Simulation summary

According to PBEsol+DMFT, rhombohedral TlInMnSnI₆ in R3 has a largest screened d-shell local moment in the paramagnetic phase of 4.859 μB and a highest instantaneous on-site magnetic moment of the d electrons of 4.874 μB.
According to DFT-PBEsol, YSc2Au3 in P4/mmm (remark: doubtful: two programs disagree under PBEsol) has a real part of the complex refractive index at 589 nm of 1.355 and a real part of the complex refractive index at 193 nm of 1.413.
According to TASK, trigonal Ga₂Al₄P₅As in P3m1 has an absorption edge at α = 10 μm⁻¹ of 3.777 eV, a power reflection coefficient at 589 nm of 22.61 %, a real part of the complex refractive index at 589 nm of 2.813, an optical constant k at λ = 589 nm of 0.000, a real part of the complex refractive index at 193 nm of 2.437 and an optical constant k at λ = 193 nm of 2.723.
According to DFT-r2SCAN, chalcopyrite ZnSnAs₂ (+0.75% biaxial strain in the (001) plane) has a strain energy of 0.784 meV per atom and a ⟨σ∥⟩ (tension positive) of 0.700 GPa.
According to DFT-PBEsol, Pb2FeAsO6 in Fm-3m (remark: not the ground state) has a formation energy of -1.23 eV atom⁻¹.
According to DFT (LDA), triclinic Ta₆S in P1̄ (remark: doubtful: it includes the strain energy of another functional's geometry) has a formation energy of -0.33 eV atom⁻¹.
According to DFT-PBEsol, monoclinic HfZrGe₂O₈ in Pm has a calculated energy gap of 3.72 eV.
According to DFT-HSE06, CaBiSe2Br in C2/m has a calculated energy gap of 2.28 eV.
According to WC, tetragonal LaVO₄ in I4₁/a has a formation energy of -3.02 eV atom⁻¹.
According to HSEsol+SOC, SrCd6ZnAg3 in Amm2 has a calculated energy gap of 0.00 eV.
At the r²SCAN+rVV10 level, Pb5GeO8 in P-1 (-2% biaxial strain in the (001) plane) (remark: doubtful) shows a reciprocal of the direction-averaged inverse hole effective mass of 1.378 m_0.
At the rev-vdW-DF2 level, trigonal Ti₃S₄Te₂ in P3m1 shows a formation energy of -1.23 eV atom⁻¹.
At the DFT-r2SCAN level, Bi2RuAlO6 in R-3 shows a lattice parameter a of 5.612 Å, a cell length c of 12.84 Å, a volumetric mass density of 9.132 g/cc and a mean nearest-neighbor separation of 2.025 Å.
At the DFT-HSE06 level, orthorhombic Cu₂CdSiS₄ in Aem2 shows an average DOS within approximately ±0.4 eV of the Fermi level of 0.108 states/eV per atom.
At the DFT-r2SCAN level, tetragonal YIrInGa₄ in P4/mmm (remark: doubtful: it includes the strain energy of another functional's geometry) shows a formation energy of -0.59 eV atom⁻¹.
According to DFT-HSE06, orthorhombic URh₂Ga₂ in Fmmm has a formation energy of -0.91 eV atom⁻¹.